First-principles data

Task: estimate the rev-vdW-DF2 result for CH3C(O)2CHC(CH3)O adsorbed on the Co(0001) surface.
Answer: shortest bond from adsorbate C to surface Co 2.03 Å, shortest bond from adsorbate O to surface Co 1.94 Å, longest C-C bond length within the adsorbate 1.56 Å and longest C-O bond length within the adsorbate 1.48 Å